| compound | space group | system | measured | theory | result |
|---|---|---|---|---|---|
| GeS2O8 | C2/m | - | - | r2SCAN+D3(BJ) | lattice parameter a 9.233 Å; unit-cell parameter b 6.786 Å; c-axis lattice parameter 4.445 Å |
| ordered In0.5Ga0.5Se | Pmma | Tl(In), 1 in 8 | - | r2SCAN+D3(BJ) | lattice parameter a 16.69 Å; unit-cell parameter b 3.892 Å; c-axis lattice parameter 6.781 Å; average distance from the dopant site to its 4 nearest neighbors 2.726 Å; ΔV_atom/V_atom 0.384 % |
| MgY8S4 | I4/m | - | - | PBEsol | lattice parameter a 13.02 Å; c-axis lattice parameter 3.821 Å; mass density 4.430 g/cm3; ⟨d_NN⟩ 2.722 Å; minimum nearest-neighbour distance 2.651 Å |
| Zn4SeTe3 | P-43m | In substituting for Zn, 1 in 16 | - | r²SCAN | lattice parameter a 6.051 Å; average distance from the dopant site to its 4 nearest neighbors 2.850 Å; ΔV_atom/V_atom 2.384 % |
| V6Mo5Ir | Immm | - | - | r²SCAN | lattice parameter a 4.313 Å; unit-cell parameter b 6.089 Å; c-axis lattice parameter 12.93 Å |
| NbPd2 | Immm | In(Pd), 1 in 18 | - | r²SCAN | lattice parameter a 2.825 Å; unit-cell parameter b 3.973 Å; c-axis lattice parameter 8.438 Å; average distance from the dopant site to its 12 nearest neighbors 2.855 Å; ΔV_atom/V_atom 1.335 % |
| zinc blende ZnS | - | Rh(Zn), 12.5% Rh | - | HSE06 | lattice parameter a 5.441 Å; average distance from the dopant site to its 4 nearest neighbors 2.389 Å; ΔV_atom/V_atom 0.896 % |
| Hf2TiSiO8 | I-4m2 | Sc(Ti), 1 in 4 | - | r²SCAN | lattice parameter a 6.679 Å; c-axis lattice parameter 6.233 Å; average distance from the dopant site to its 4 nearest neighbors 1.921 Å; ΔV_atom/V_atom 1.087 % |
| AgAlSe2 | P3m1 | - | - | r²SCAN | lattice parameter a 3.722 Å; c-axis lattice parameter 7.135 Å |
| PtPd2Te6 | P-3m1 | - | - | r²SCAN | lattice parameter a 4.070 Å; c-axis lattice parameter 15.82 Å |
| delafossite ScCuO2 | R-3m | Ti(Sc), 1 in 13 | - | r²SCAN | lattice parameter a 3.204 Å; c-axis lattice parameter 17.05 Å; average distance from the dopant site to its 6 nearest neighbors 2.066 Å; ΔV_atom/V_atom -0.647 % |
| Ga4Al2N5As | P3m1 | C substituting for N (site 5 of 5), 1 in 15 | - | r²SCAN | lattice parameter a 3.267 Å; c-axis lattice parameter 16.48 Å; average distance from the dopant site to its 4 nearest neighbors 1.950 Å; ΔV_atom/V_atom -0.082 % |
| galena (lead sulfide) | - | - | a = 5.91 Å (rock-salt, 298 K), density 7.5 g/cm³ (300 K) | r²SCAN | lattice parameter a 5.975 Å; mass density 7.450 g/cm3; ⟨d_NN⟩ 2.987 Å; Pb–neighbour distance averaged over the 6 closest atoms 2.987 Å |
| Y5AgZn2 | Fmmm | - | - | r²SCAN | lattice parameter a 10.43 Å; unit-cell parameter b 10.43 Å; c-axis lattice parameter 15.31 Å |
| pentaniobium trisilicide | P63/mcm | Sb(Si), 1 in 12 | - | r²SCAN | lattice parameter a 7.581 Å; c-axis lattice parameter 5.283 Å; average distance from the dopant site to its 11 nearest neighbors 2.891 Å; ΔV_atom/V_atom 1.686 % |
| CuZn8 | I4/mmm | In substituting for Zn (next to 2 Cu and 10 Zn), 1 in 24 | - | r²SCAN | lattice parameter a 8.171 Å; c-axis lattice parameter 3.823 Å; average distance from the dopant site to its 12 nearest neighbors 2.782 Å; ΔV_atom/V_atom 3.081 % |